Simulation summary

Q: What does HISS give for the C_O–V_O pair in alpha-alumina (net spin 0 μB at charge +2 and 1 μB at charge +1, in a metastable form at charge +1) (remark: it has rearranged away from the named sites; a lower electronic state was found; such values missed their lab check)?
A: The vertical emission energy if radiative (electron capture at charge +2) is 2.24 eV, the vertical photoionization energy (electron release from charge +1) is 7.81 eV, the vertical emission energy if radiative (hole capture at charge +1) is 1.63 eV and the vertical photoionization energy (hole release from charge +2) is 7.20 eV.

Q: What does r2SCAN meta-GGA give for the V_Hf–V_O pair in monoclinic hafnium oxide (on the O site with 3 Hf neighbours at a mean 2.08 Å, net spin 1 μB at charge +1 and 0 μB at charge 0) (remark: such energies were too low in their lab check)?
A: The vertical emission energy if radiative (electron capture at charge +1) is 2.49 eV.

Task: estimate the HISS result for the point defect P_O in monoclinic gallium oxide (on the O site with 3 Ga neighbours at a mean 1.91 Å, net spin 1 μB at charge +2 and 0 μB at charge +1, in a metastable form at charge +1) (remark: one charge is never the lowest (negative U); such values missed their lab check).
Answer: vertical emission energy if radiative (electron capture at charge +2) 1.30 eV and vertical photoionization energy (electron release from charge +1) 3.93 eV

Task: estimate the DD-r2SCAN result for the point defect Hg_Mg in rock-salt magnesium oxide (net spin 1 μB at charge +1 and 0 μB at charge 0) (remark: such values missed their lab check).
Answer: vertical emission energy if radiative (electron capture at charge +1) 5.49 eV, vertical photoionization energy (electron release from charge 0) 7.82 eV, vertical emission energy if radiative (hole capture at charge 0) 0.80 eV and vertical photoionization energy (hole release from charge +1) 3.14 eV

Q: What does HISS give for Cd on Ga's site next to Zn on Ga's site in wurtzite GaN [P63mc] (net spin 1 μB at charge -1 and 0 μB at charge -2, in a metastable form at charge -2) (remark: the pair isn't bound at some charges; such values missed their lab check)?
A: The vertical emission energy if radiative (electron capture at charge -1) is 1.88 eV, the vertical photoionization energy (electron release from charge -2) is 2.99 eV, the vertical emission energy if radiative (hole capture at charge -2) is 1.06 eV and the vertical photoionization energy (hole release from charge -1) is 2.18 eV.

Q: What does DD-r2SCAN give for a vacancy of Zn in zinc-blende ZnSe [F-43m] (net spin 1 μB at charge -1 and 0 μB at charge -2) (remark: such values missed their lab check)?
A: The vertical emission energy if radiative (electron capture at charge -1) is 1.64 eV and the vertical photoionization energy (hole release from charge -1) is 1.17 eV.

Task: estimate the DD-r2SCAN result for the point defect Au_Hf in ordered Hf0.5Zr0.5O2 [Pc, monoclinic] (net spin 1 μB at charge -2 and 0 μB at charge -3) (remark: it has rearranged away from the named sites; the host also self-traps holes; such values missed their lab check).
Answer: vertical emission energy if radiative (hole capture at charge -3) 1.95 eV and vertical photoionization energy (hole release from charge -2) 5.18 eV

Task: estimate the HISS result for the Sn_In–V_Zn pair in IGZO (InGaZnO4) [P2/m, monoclinic] (with its cations ordered, on the In site with 6 O neighbours at a mean 2.19 Å, net spin 1 μB at charge 0 and 0 μB at charge -1) (remark: one charge is never the lowest (negative U); such values missed their lab check).
Answer: vertical emission energy if radiative (electron capture at charge 0) 1.00 eV, vertical photoionization energy (electron release from charge -1) 4.00 eV and vertical photoionization energy (hole release from charge 0) 3.04 eV